Calculated properties

ordered Li2Se0.5S0.5 (space group P4/mmm) by HSE06+D3(BJ) => calculated band gap 3.86 eV